crystal, symmetry, theory, heat of formation [eV/atom]
N3Ta2V, P-6, PBE, -1.07